{"formula": "NbCoNiAl (110) surface", "sg": "F-43m, no. 216", "case": "6.3 Å film", "xc": "r2SCAN", "magnetic moment per atom [μ_B/atom]": 0.18}
{"formula": "HfTiV2Se8", "sg": "C2/m, no. 12", "case": "atomically thin sheet, 1 layer", "xc": "rVV10", "magnetic moment per atom [μ_B/atom]": 0.19}
{"formula": "Zr3VO", "sg": "Cmcm, no. 63", "xc": "EV93", "magnetic moment per atom [μ_B/atom]": 0.42}
{"formula": "KRuO4", "sg": "I41/a", "case": "(100) surface, 8.5 Å film", "xc": "HSE06", "magnetic moment per atom [μ_B/atom]": 0.17}
{"formula": "Fe2Co3Ni2", "case": "(100)-oriented slab, about 8 Å thick (on the ordered crystal's own axes)", "xc": "HSEsol", "magnetic moment per atom [μ_B/atom]": 1.92}
{"formula": "VCrFe2 (110) surface", "sg": "F-43m, no. 216", "case": "8.0 Å film", "xc": "AM05", "remark": "doubtful", "magnetic moment per atom [μ_B/atom]": 0.76}
{"formula": "InMnF3 (010) surface", "sg": "Ama2, no. 40", "case": "13.5 Å film", "xc": "HISS", "remark": "not the ground state", "magnetic moment per atom [μ_B/atom]": 1.00}
{"formula": "Co3Si", "sg": "Cmcm, no. 63", "xc": "r2SCAN+SOC", "magnetic moment per atom [μ_B/atom]": 0.82}
{"formula": "Mn2FeCo7", "sg": "P1, no. 1", "xc": "PBEsol", "magnetic moment per atom [μ_B/atom]": 1.94}
{"formula": "CrPd4Au4", "sg": "I4/mmm, no. 139", "xc": "BEEF-vdW", "remark": "not the ground state", "magnetic moment per atom [μ_B/atom]": 0.43}
{"formula": "Fe2CoPd3", "sg": "P4/mmm, no. 123", "xc": "PBEsol", "magnetic moment per atom [μ_B/atom]": 1.46}
{"formula": "K2MnI3Cl3", "sg": "Fmm2", "xc": "LDA", "magnetic moment per atom [μ_B/atom]": 0.34}
{"formula": "Co2Al3 (101) surface", "sg": "I4/mmm, no. 139", "case": "8.6 Å film", "xc": "LDA", "magnetic moment per atom [μ_B/atom]": 0.21}
{"formula": "FeIr2", "sg": "C2/m, no. 12", "xc": "PBEsol", "remark": "not the ground state", "magnetic moment per atom [μ_B/atom]": 0.65}
{"formula": "Rb2CdNiF6", "sg": "Fm-3m, no. 225", "xc": "mBJ", "remark": "not the ground state", "magnetic moment per atom [μ_B/atom]": 0.20}
{"formula": "Cs2CuMnCl6 (100) surface", "sg": "I4/mmm, no. 139", "case": "3.6 Å film", "xc": "r2SCAN", "magnetic moment per atom [μ_B/atom]": 0.40}
{"formula": "Y4Mn3Re3Ni2Si8", "sg": "I-42m, no. 121", "xc": "vdW-DF2", "magnetic moment per atom [μ_B/atom]": 0.30}
{"formula": "GdCrO4", "case": "(110) film, about 10 Å thick, with S for the outermost O", "xc": "HSE06", "magnetic moment per atom [μ_B/atom]": 1.33}
{"formula": "ErGa", "sg": "Cmcm", "xc": "SCAN+rVV10", "magnetic moment per atom [μ_B/atom]": 1.66}
{"formula": "VCo2Ni3", "sg": "Cm, no. 8", "xc": "PBEsol", "remark": "doubtful", "magnetic moment per atom [μ_B/atom]": 0.36}
{"formula": "Ti2VO6 (100) surface", "sg": "Pnnm, no. 58", "case": "7.0 Å film", "xc": "PBEsol", "magnetic moment per atom [μ_B/atom]": 0.11}
{"formula": "IrCoGe2", "sg": "P4/mmm", "case": "(110) surface, 4.1 Å film", "xc": "r2SCAN", "magnetic moment per atom [μ_B/atom]": 0.39}
{"formula": "GdBi", "sg": "Fm-3m", "case": "(001) surface, 15.7 Å film", "xc": "PBEsol", "magnetic moment per atom [μ_B/atom]": 3.50}
{"formula": "Sc2Zr2N3", "case": "(001)-oriented slab, about 11 Å thick (on the ordered crystal's own axes), with Ti for the outermost Zr", "xc": "HSE06", "magnetic moment per atom [μ_B/atom]": 0.23}
{"formula": "Rh3NiGa2 (110) surface", "sg": "P4/mmm, no. 123", "case": "4.2 Å film", "xc": "HSE06", "magnetic moment per atom [μ_B/atom]": 0.38}
{"formula": "GdYSc2O6", "sg": "Pmn21, no. 31", "xc": "PBEsol", "magnetic moment per atom [μ_B/atom]": 0.70}
{"formula": "Co2PdNi3", "sg": "C2/m", "case": "(100) surface, 8.2 Å film", "xc": "r2SCAN+rVV10", "magnetic moment per atom [μ_B/atom]": 1.09}
{"formula": "NpPd2Ge2", "sg": "I4/mmm, no. 139", "xc": "HSE06", "magnetic moment per atom [μ_B/atom]": 0.84}
{"formula": "Pd2NiAu (110) surface", "sg": "P4/mmm, no. 123", "case": "3.9 Å film", "xc": "HSE06", "remark": "doubtful: the cells may be in different spin or electronic states, so their differences needn't come from the stated change", "magnetic moment per atom [μ_B/atom]": 0.44}
{"formula": "BaIrSbO6", "sg": "P312", "case": "(11-20) surface, 8.0 Å film", "xc": "r2SCAN+D3(BJ)", "magnetic moment per atom [μ_B/atom]": 0.07}
{"formula": "PdNi5 (10-10) surface", "sg": "P-3m1, no. 164", "case": "11.0 Å film", "xc": "PBEsol", "magnetic moment per atom [μ_B/atom]": 0.61}
{"formula": "CoNiAl5", "sg": "Cm, no. 8", "xc": "PBEsol", "magnetic moment per atom [μ_B/atom]": 0.07}